Computed values

Cd2SSe (P-4m2), +2% uniaxial strain along [100], other dimensions held; DFT-PBE (remark: without LO-TO splitting); highest phonon wavenumber at q = 0 (without LO–TO splitting) 228 1/cm
AlRh2 (I4/mmm); AM05 (remark: without LO-TO splitting); highest phonon wavenumber at q = 0 (without LO–TO splitting) 356 1/cm